Calculated properties

## LaGd3V4O16 (lanthanum gadolinium vanadium oxide) (space group C222)
DFT (r2SCAN) results
electron effective mass m*: 1.30 mₑ